[MACE-MPA-0 (machine-learned potential)] Sr2CoAuIn4 (space group Amm2) (remark: without LO-TO splitting): highest Γ-point phonon frequency = 141 cm-1